According to optB86b-vdW, Zn$_2$Cd$_2$SeTe$_3$ (#5) has a CBM effective mass of 0.07 m0.
According to r2SCAN+D3(BJ), 1T-SnSe2 (P-3m1) (+1.8% shear strain between [1-100] and [0001]) (remark: doubtful) has a CBM effective mass of 0.33 m0. Experimentally, SnSe2 (P-3m1) has an electron mass of 0.4 m_e (single crystal, effective mass, n-type, uncertainty 0.2).
At the PW91 level, SnGeSi$_2$O$_8$ (#1) (+2.4% (001) biaxial strain, out-of-plane dimension fixed) shows a CBM effective mass of 0.70 m0.
According to LAK, W$_3$MoO$_{12}$ (#107) has a CBM effective mass of 0.29 m0.
At the r2SCAN level, BaCaTi$_2$O$_6$ (#121) shows a CBM effective mass of 1.22 m0.
According to mBJ, cubic zirconia (external pressure of 2.5 GPa) has a CBM effective mass of 1.05 m0.
At the PBEsol level, Cu$_2$InGaO$_4$ (#187) (remark: doubtful: the gap is so narrow that the bands may be inverted) shows a CBM effective mass of 0.47 m0.
At the MS2 level, CuGaAsCl (#24) (external pressure of 8 GPa) (remark: doubtful) shows a CBM effective mass of 0.50 m0.
According to LDA, SnGeN$_2$ (#46) has a CBM effective mass of 0.27 m0.
At the PBE+D3(BJ) level, W$_3$MoSe$_8$ (#25) (external pressure of 3 GPa) (remark: doubtful) shows a CBM effective mass of 0.67 m0.
At the PBEsol level, MgHg2PbS4 (P3m1) shows a CBM effective mass of 0.12 m0.
At the PBE level, CdZnS2 (P-4m2) (at 4.5 GPa) shows a CBM effective mass of 0.16 m0.
According to PBEsol+D3, Zn$_7$S$_5$Se$_2$ (#119) (sheared by +1.12% between the [001] and [100] axes) has a CBM effective mass of 0.15 m0.
According to PBEsol+D3(BJ)-ATM, Al$_2$PAs (#156) (sheared by +1.2% between the [0001] and [1$\bar{1}$00] axes) (remark: doubtful) has a CBM effective mass of 0.35 m0.
At the r2SCAN level, In$_3$AlP$_4$ (#6) shows a CBM effective mass of 0.14 m0.
At the PBEsol level, Sr$_2$ZrHfO$_6$ (#87) shows a CBM effective mass of 0.66 m0.
At the PBEsol level, K$_4$ZnAsP (#160) (uniaxial strain ε = -1.5% along [11$\bar{2}$0]) shows a CBM effective mass of 0.25 m0.
According to rev-vdW-DF2, SnGe$_3$SSe$_3$ (#6) (uniaxial strain ε = -1.5% along [001]) has a CBM effective mass of 0.41 m0.
According to rev-vdW-DF2, B$_6$N$_5$P (#155) has a CBM effective mass of 0.74 m0.
At the AM05 level, LaLuTaNbO$_8$ (#3) (-1% biaxial strain parallel to (010)) shows a CBM effective mass of 2.35 m0.
At the PBE level, silica (SiO$_2$) (#227) (external pressure of 1.5 GPa) shows a CBM effective mass of 0.59 m0. Measurements on SiO2 (amorphous) find an electron mass of 0.5 m_e (film, tunnelling effective mass, thermally grown thin oxide, Fowler-Nordheim tunnelling).
According to r2SCAN+D3(BJ), Au$_2$ScGaS$_4$ (#164) has a CBM effective mass of 0.37 m0.
At the PBE level, monoclinic rubidium molybdate (uniaxial strain ε = +3% along [100]) (remark: doubtful) shows a CBM effective mass of 2.02 m0.
According to PBEsol, a 2D form of BiIn$_3$Se$_3$Te$_3$ (remark: doubtful: the gap is so narrow that the bands may be inverted) has a CBM effective mass of 0.58 m0.
According to r2SCAN, ZrGeSi$_2$O$_8$ (#143) (external pressure of 8 GPa) has a CBM effective mass of 0.58 m0.
At the PBEsol level, orthorhombic Na3AlCSe (Ima2, orthorhombic) (+2% biaxial strain in the (001) plane) shows a CBM effective mass of 0.17 m0.
According to LDA, Sn$_2$SiGeO$_8$ (#65) (external pressure of 4 GPa) has a CBM effective mass of 0.23 m0.
At the revTPSS level, Li$_2$Al$_2$SiGe$_3$O$_{12}$ (#1) shows a CBM effective mass of 0.42 m0.
At the LDA level, HgCd$_4$S$_4$Se (#119) shows a CBM effective mass of 0.06 m0.
At the PBE level, Al4B3P7 (Cm) (+1% biaxial strain in the (001) plane) (remark: doubtful) shows a CBM effective mass of 0.37 m0.
According to PBE+D3(BJ), BiSbSe$_3$ (#8) (remark: doubtful: the gap is so narrow that the bands may be inverted) has a CBM effective mass of 0.15 m0.
At the PBE level, ScCu$_3$In$_2$O$_6$ (#12) (-2.25% strain along the [100] axis, no transverse cell relaxation) shows a CBM effective mass of 0.57 m0.